First-principles data

Within DFT-PBEsol, AsTe2 (space group C2/m) (+4.5% shear strain between [001] and [010]) is found to have an E_strain of 1.811 meV per atom and a shear stress σs of 0.614 GPa. Within GFN1-xTB (tight binding), paraguanajuatite (Bi2Se3) (uniaxial strain ε = +2.4% along [11-20]) is found to have an E_strain of 2.260 meV per atom and an applied uniaxial stress (σ > 0 for tension) of 1.185 GPa. CuP3Si2 (space group Imm2) (-1% equibiaxial strain in (100)) was studied in PET-OMAD-S (machine-learned potential), where its E_strain equals 1.851 meV per atom and its average in-plane stress (tensile positive) equals -1.703 GPa. BaCu2GeS3Se (space group P1) (+1% equibiaxial strain in (100)) was studied in r²SCAN+D3(BJ), where its E_strain equals 1.205 meV per atom and its average in-plane stress (tensile positive) equals 0.843 GPa. Within DFT (r2SCAN), CdB2O4 (space group Cccm) (+1.6% uniaxial strain along [100]) is found to have an E_strain of 3.472 meV per atom and an applied uniaxial stress (σ > 0 for tension) of 7.427 GPa. Within DFT (LDA), SeTeZn2 (space group P-4m2) (uniaxial strain ε = +1.5% along [001]) is found to have an E_strain of 0.719 meV per atom and an applied uniaxial stress (σ > 0 for tension) of 0.762 GPa. As7BGa5In (space group R3m) (uniaxial strain ε = +3% along [0001]) was studied in GFN1-xTB (tight binding), where its E_strain equals 6.737 meV per atom and its applied uniaxial stress (σ > 0 for tension) equals 3.211 GPa. AgInTe2 (space group I-42m) (+1% biaxial strain in (110), no Poisson relaxation) was studied in DFT (r2SCAN), where its E_strain equals 1.020 meV per atom and its average in-plane stress (tensile positive) equals 0.452 GPa. Within DFT-PBEsol, AlInO2 (space group I4mm) (uniaxial strain ε = +1% along [110]) is found to have an E_strain of 1.289 meV per atom and an applied uniaxial stress (σ > 0 for tension) of 2.646 GPa. SiO2 (space group Cc) (-0.8% biaxial strain in the (010) plane) was studied in mBEEF, where its E_strain equals 0.873 meV per atom and its average in-plane stress (tensile positive) equals -0.673 GPa. Within PET-OMat-S+D3(BJ) (machine-learned potential), HfO4Zr (space group Pc) (+0.5% equibiaxial strain in (001)) is found to have an E_strain of 0.752 meV per atom and an average in-plane stress (tensile positive) of 2.123 GPa. Br2Cl4Cs2Hf (space group C2/m) (+3% biaxial strain in (100), no Poisson relaxation) was studied in vdW-DF3-opt1, where its E_strain equals 6.179 meV per atom and its average in-plane stress (tensile positive) equals 0.989 GPa.